DFT results

F2OV in P1 by LDA+U → largest spin moment on one atom 1.625 μB
cubic perovskite CsF3V by GGA-PBEsol → largest spin moment on one atom 2.366 μB